Simulation summary

YTaPt$_{2}$Sn$_{2}$ (111) (No. 122) was studied in r2SCAN meta-GGA (remark: may be polar), where its surface formation energy equals 1.77 J/m².

Within r2SCAN meta-GGA, BeSiO$_{3}$ (No. 21) is found to have a theoretical smallest valence-to-conduction band separation at the same k-point of 6.70 eV.